[r2SCAN+rVV10] bare Ru(0001), reaction Ru(tmm)(CO)3 → C7H5O3Ru* + H* (by C-H scission; Ru(tmm)(CO)3 = tricarbonyl(trimethylenemethane)ruthenium) at a full inhibitor layer of butyl(dimethylamino)dimethylsilane (bound by SiMe2(nBu)(NMe2) → SiC8H20N* + ½ H2; 1.9 per nm²), 1.57 nm² cell (remark: not checked against measurements; a higher saddle may lie on the way; the inhibitors move aside, over an unknown barrier; the top may be a constrained point on the way into the layer): transition-state energy (relative to the separated reactants) = -0.08 eV, shift of the transition-state energy by the inhibitor (inhibited less uninhibited surface, each at its best site) = 3.55 eV
[rev-vdW-DF2//r2SCAN+rVV10] clean TiN(100) surface, reaction [C6H5O3P]H* + MoCl5 → [C6H5O3P]MoCl4* + HCl at a full inhibitor layer of phenylphosphonic acid (bound by PhPO3H2 → PC6H6O3* + ½ H2; 4.5 per nm²), less one molecule per cell,, 1.78 nm² periodic slab model (remark: not checked against measurements; an unconfirmed saddle): transition-state energy (relative to the separated reactants) = 0.66 eV
[rev-vdW-DF2//r2SCAN+rVV10] wurtzite CoO(0001) with 5.7 bridging OH per nm² (a model of native cobalt oxide), reaction [C4H9O3P]H* + MoCl5 → [C4H9O3P]MoCl4* + HCl at a full inhibitor layer of butylphosphonic acid (bound by BuPO3H2 → PC4H10O3* + H*; 2.8 per nm²), 1.40 nm² periodic slab model (remark: not checked against measurements; an unconfirmed saddle; its electronic state is in doubt; this method nearly closes the oxide's gap): transition-state energy (relative to the separated reactants) = -1.00 eV, activation barrier (from the adsorbed state) = 0.63 eV
[rev-vdW-DF2//r2SCAN+rVV10] bare CoSi2(111), ending in a Si-Co-Si trilayer, reaction Hf(NMe2)4 → C8H23HfN4* + H* (by C-H scission; Hf(NMe2)4 = tetrakis(dimethylamido)hafnium) at a full inhibitor layer of butanethiol (bound by BuSH → C4H9S* + H*; 3.6 per nm²), 1.10 nm² cell (remark: not checked against measurements; from a constrained structure, not a true saddle): transition-state energy (relative to the separated reactants) = 1.38 eV, activation barrier (from the adsorbed state) = 2.12 eV, shift of the transition-state energy by the inhibitor (inhibited less uninhibited surface, each at its best site) = 3.30 eV